Calculations on a sheet of In4Te2SeS (space group Cm) (1 layer) with DFT-r2SCAN (remark: doubtful: it includes the strain energy of another functional's geometry) yield a formation enthalpy of -0.5 eV/atom.
With DFT (LDA), we obtain for CdHgZnTe3 (space group Imm2) (remark: doubtful: it includes the strain energy of another functional's geometry) a formation enthalpy of -0.3 eV/atom.
Calculations on NbVSe5 (space group P2/m) with DFT-PBEsol yield a formation enthalpy of -0.3 eV/atom.
Calculations on Ga3AlO6 (space group Cm) with revPBE (remark: doubtful: it includes the strain energy of another functional's geometry) yield a formation enthalpy of -1.9 eV/atom.
Calculations on a 2D sheet of Bi2Sb2As3Br3 (space group Cm) (thickness 1 layer) with PET-MAD-S 1.6 (machine-learned potential) (remark: doubtful: it includes the strain energy of another functional's geometry) yield a formation enthalpy of -0.2 eV/atom.
Calculations on NbAs (space group I4_1md) with DFT-PBEsol yield a formation enthalpy of -0.8 eV/atom.
Calculations on HfGeSnSiO8 (space group I-4m2) with DFT-r2SCAN yield a formation enthalpy of -2.4 eV/atom.
With PBE+D3, we obtain for ZnMgO2 (space group R-3m) (remark: doubtful: it includes the strain energy of another functional's geometry) a formation enthalpy of -2.0 eV/atom.
With DFT-PBEsol, we obtain for m-HfO2 (remark: doubtful: it includes the strain energy of another functional's geometry) a formation enthalpy of -3.6 eV/atom. Experiment gives HfO2 (P21/c) a formation enthalpy of -1113 kJ/mol (monoclinic, 298 K).
Calculations on MgZnSSe (space group R3m) with PBE+D3(BJ) (remark: doubtful: it includes the strain energy of another functional's geometry) yield a formation enthalpy of -1.0 eV/atom.
With SevenNet-0+D3(BJ) (machine-learned potential), we obtain for Li4GeS4 (space group Cmcm) a formation enthalpy of -1.2 eV/atom.
With DFT (LDA), we obtain for a sheet of Ga6Te3Se2S a formation enthalpy of -0.4 eV/atom.
With SevenNet-l3i5 (machine-learned potential), we obtain for half-Heusler NiScSb a formation enthalpy of -0.9 eV/atom.
With PET-OMat-S+D3(BJ) (machine-learned potential), we obtain for Be2CaAs2 (space group P-3m1) a formation enthalpy of -0.6 eV/atom.
With PBE+D3, we obtain for a 2D sheet of GaTlSeTe (space group P-3m1) (thickness 1 layer) (remark: doubtful: it includes the strain energy of another functional's geometry) a formation enthalpy of -0.2 eV/atom.
Calculations on NiLaBN (space group P4/nmm) with DFT-PBE yield a formation enthalpy of -0.9 eV/atom.
Calculations on W2MoSiGe5 (space group C2) with PET-MAD-S 1.6 (machine-learned potential) yield a formation enthalpy of 0.0 eV/atom.
Calculations on ScCd2CuS4 (space group I-42m) with PET-OMat-S+D3(BJ) (machine-learned potential) yield a formation enthalpy of -0.9 eV/atom.
Calculations on Hf3Mo2WN6 (space group P3) with MACE-MPA-0 (machine-learned potential) yield a formation enthalpy of -0.9 eV/atom.
Calculations on a 2D sheet of BN (space group P-6m2) (thickness 1 layer) with rev-vdW-DF2 yield a formation enthalpy of -1.3 eV/atom.
With SevenNet-l3i5 (machine-learned potential), we obtain for MnCrAs2 (space group Pmc2_1) a formation enthalpy of -0.3 eV/atom.
Calculations on ReCoSi2 (space group P21) with DFT-PBEsol yield a formation enthalpy of -0.5 eV/atom.
Calculations on Sn2Au7Cs4 (space group R-3m) with DFT-PBEsol yield a formation enthalpy of -0.3 eV/atom.
With LAK, we obtain for Sn6CuAuAg4 (space group R-3) (remark: doubtful: it includes the strain energy of another functional's geometry) a formation enthalpy of 0.2 eV/atom.
Calculations on WAsI (space group Pm) with r²SCAN+rVV10 (remark: doubtful: it includes the strain energy of another functional's geometry) yield a formation enthalpy of 0.1 eV/atom.
With MACE-MPA-0+D3(BJ) (machine-learned potential), we obtain for NbTaYLaO8 (space group C2) a formation enthalpy of -3.4 eV/atom.
Calculations on AgIn (space group C2/m) with DFT-r2SCAN (remark: doubtful: it includes the strain energy of another functional's geometry) yield a formation enthalpy of 0.0 eV/atom.
Calculations on Sb4SeS5 (space group Cm) with PET-OMAD-S (machine-learned potential) (remark: doubtful: it includes the strain energy of another functional's geometry) yield a formation enthalpy of -0.2 eV/atom.
With PBEsol+D3, we obtain for a sheet of Cd2PCl (space group P3m1) (1 layer) a formation enthalpy of -0.2 eV/atom.
With DFT-PBE, we obtain for LiCa4GaAs4 (space group Cm) a formation enthalpy of -1.0 eV/atom.
With DFT-PBEsol, we obtain for TaInSrBaO6 (space group I4/mmm) (remark: doubtful: it includes the strain energy of another functional's geometry) a formation enthalpy of -2.7 eV/atom.
With DFT-PBE, we obtain for Zn2MgO3 (space group Cm) a formation enthalpy of -1.8 eV/atom.